According to DFT-PBEsol, Ni3Te4 (C2/m) has an average distance between Ni and its 7 nearest neighbours of 2.612 angstrom.

According to DFT-PBEsol, FeNiB2 (Pmc21) has an average distance between Ni and its 7 nearest neighbours of 2.112 angstrom.